Compound	Symmetry	Method	Band centre from the valence band top (filled shells, S 3p) [eV]
B2 Ba2 S6 Zn1	C2/m, monoclinic	DFT (r2SCAN)	-2.41